| Formula | Symmetry | System | Functional | Result |
|---|---|---|---|---|
| orthorhombic LaIn | Cmcm | - | r²SCAN | E_form -0.64 eV/atom |
| monoclinic Ge2BiGaTe5 | Cm | on the lattice of Ge2BiSbTe5 | PBEsol | lowest q = 0 optical phonon frequency ν_opt (minus sign if imaginary) -90.79 cm⁻¹ |
| hexagonal NbPtCu | P-6m2 | - | PBEsol | elastic-constant Debye temperature T_D 346.1 K |
| hexagonal K4Na2AsSb | P-6m2 | - | HSE06 | calculated VBM–CBM gap 0.75 eV |